{"formula": "Hf2N2Te", "sg": "Immm", "xc": "PBEsol", "remark": "doubtful", "static dielectric constant ε_0": 28.3}
{"formula": "Cu2 Mg1 S4 Sn1", "sg": "No. 111", "xc": "PBEsol", "ΔH_f [eV/atom]": -0.63}
{"formula": "Ba5 O15 V4", "sg": "No. 164", "case": "on the lattice of Ba5Nb4O15", "xc": "r2SCAN", "remark": "without LO-TO splitting", "top zone-centre optical mode [cm⁻¹]": 872}
{"formula": "Ba2 Sr1 Y1", "sg": "No. 47", "xc": "LDA", "min. optical phonon freq. at Γ (imag. as negative) [cm⁻¹]": 27.85}
{"formula": "Au2 Bi1 Cs4 Sb1", "sg": "No. 38", "xc": "r2SCAN", "average volume per atom [Å³/atom]": 43.6}
{"formula": "Cs2 H6 Pd1", "sg": "No. 225", "xc": "sX-LDA", "calculated energy gap [eV]": 3.63}
{"formula": "Au2 Ba4 O4 S4 Sr1", "sg": "No. 71", "xc": "MACE-MPA-0 (machine-learned potential)", "average volume per atom [Å³/atom]": 23.4}
{"formula": "Se1 V1", "sg": "No. 62", "xc": "AM05", "mean density of states in a window of roughly ±0.4 eV centred on E_F [states/eV per atom]": 0.900}
{"formula": "Cu1 In1 La1 Pd1", "sg": "No. 160", "case": "on the lattice of LaPtPdIn", "xc": "PBEsol", "room-temperature resistivity [μΩ cm]": 41.4}
{"formula": "Co1 Fe1 Ni2", "sg": "No. 123", "case": "-1% biaxial strain in the (001) plane", "xc": "HISS", "remark": "doubtful: it relaxed to a cell whose proportions differ from the given one's by over 8%", "average volume per atom [Å³/atom]": 11.4}
{"formula": "Au1 Ba2 F1 O2", "sg": "No. 166", "xc": "PBEsol", "bulk modulus [GPa]": 47}
{"formula": "ZnAl2O4 spinel", "sg": "No. 227", "case": "-2.25% uniaxial strain along [110]", "xc": "HSE06", "density [g/cm^3]": 4.666, "mean nearest-neighbour (NN) spacing [Å]": 1.904, "shortest Al–X distance (X in the first shell) [Å]": 1.894, "largest Al–ligand distance in the first coordination shell [Å]": 1.923, "average lateral strain [%]": 0.599, "measured": "unstrained ZnAl2O4 (Fd-3m): density 4.58 g/cm³ (293 K)"}
{"formula": "Ag1 Ge1 P1", "sg": "No. 160", "xc": "PET-OMAD-S (machine-learned potential)", "min. optical phonon freq. at Γ (imag. as negative) [cm⁻¹]": 49.05}
{"formula": "Cd1 Mg2", "sg": "No. 15", "case": "on the lattice of Mg2Rh", "xc": "r²SCAN+SOC", "mean density of states in a window of roughly ±0.2 eV centred on E_F [states/eV per atom]": 0.266}
{"formula": "GaIn2B2As5", "sg": "Cm", "xc": "r²SCAN+SOC", "remark": "doubtful: it includes the strain energy of another functional's geometry", "mixing enthalpy with respect to Cm GaB4As5 and Cm GaIn4As5 [meV/atom]": 180.8}
{"formula": "C3 N1 Ti2 V2", "sg": "No. 65", "xc": "HSE12s", "average volume per atom [Å³/atom]": 9.2}
{"formula": "CoPtCu", "sg": "P4/nmm", "xc": "HSE06", "average volume per atom [Å³/atom]": 13.2}
{"formula": "rhombohedral LaCuO3", "case": "-1% biaxial strain in the (10-10) plane", "xc": "PET-OMAD-S (machine-learned potential)", "strain energy per atom [meV/atom]": 1.359, "half-trace of the in-plane stress tensor (compression negative) [GPa]": -1.676}
{"formula": "Mg2BN2Cl", "sg": "C2/c", "xc": "r2SCAN", "remark": "without LO-TO splitting", "top zone-centre optical mode [cm⁻¹]": 1765}
{"formula": "CrB-type ScSi", "sg": "No. 63", "xc": "LDA", "mean density of states in a window of roughly ±0.2 eV centred on E_F [states/eV per atom]": 0.521, "average Fermi velocity [10⁵ m/s]": 4.266}
{"formula": "Cu1 Ga2 Pd1", "sg": "No. 123", "xc": "PET-OMAD-S (machine-learned potential)", "elastic tensor component C44 [GPa]": 36.41, "Voigt-Reuss-Hill Poisson ratio ν_VRH": 0.396, "speed of sound (longitudinal, polycrystalline) [km s⁻¹]": 4.264, "polycrystalline shear wave velocity [km s⁻¹]": 1.767, "Debye temperature from elastic wave velocities [K]": 248.4}
{"formula": "F3 Na3 O3 W1", "sg": "No. 146", "case": "+2.4% uniaxial strain along [0001], other dimensions held", "xc": "r2SCAN", "static dielectric constant ε_0": 6.1}
{"formula": "Mg1 Mn1 Pt2", "sg": "No. 47", "case": "+1.5% uniaxial strain along [110]", "xc": "PBEsol+DMFT", "calculated energy gap [eV]": 0.00}
{"formula": "F3 Ge3 O4 P1", "sg": "No. 1", "xc": "PBEsol", "bulk modulus [GPa]": 10}
{"formula": "As1 Cd1 Sb1 Sr2", "sg": "No. 36", "case": "+0.5% biaxial strain in the (010) plane", "xc": "PBEsol", "remark": "without LO-TO splitting", "top zone-centre optical mode [cm⁻¹]": 166}
{"formula": "Ag1 Au1 Zr2", "sg": "No. 25", "xc": "PET-OMat-S (machine-learned potential)", "bulk modulus [GPa]": 112}
{"formula": "tetragonal PtS", "xc": "r2SCAN", "remark": "without LO-TO splitting", "top zone-centre optical mode [cm⁻¹]": 473}
{"formula": "As1 Mo1 O6 Sr1", "sg": "No. 149", "xc": "r2SCAN", "density [g/cm^3]": 4.880, "mean nearest-neighbour (NN) spacing [Å]": 1.949, "length of lattice vector a [Å]": 5.123, "lattice parameter c [Å]": 5.307, "mean Sr-site bond distance (CN = 6) [Å]": 2.562}
{"formula": "Ge4 Ni2 Pd1", "sg": "No. 166", "case": "+3% biaxial strain in the (0001) plane", "xc": "r²SCAN+rVV10", "mean density of states in a window of roughly ±0.2 eV centred on E_F [states/eV per atom]": 0.325, "strain energy per atom [meV/atom]": 21.82, "half-trace of the in-plane stress tensor (compression negative) [GPa]": 7.377}
{"formula": "As1 Bi2 P1 Ti4", "sg": "No. 10", "xc": "PET-OMat-S (machine-learned potential)", "ΔH_f [eV/atom]": -0.58}
{"formula": "Co1 Ge1 V1", "sg": "No. 194", "case": "-0.8% biaxial strain in the (0001) plane", "xc": "PET-OMAD-S (machine-learned potential)", "strain energy per atom [meV/atom]": 2.177, "half-trace of the in-plane stress tensor (compression negative) [GPa]": -3.538}
{"formula": "MnFe2ZnN", "sg": "P4/mmm", "case": "+2% biaxial strain in the (110) plane", "xc": "LDA", "mean density of states in a window of roughly ±0.2 eV centred on E_F [states/eV per atom]": 1.058, "electron spin polarization in an energy window around E_F [%]": -22.54, "largest atomic spin magnetic moment [Bohr magnetons]": 2.542}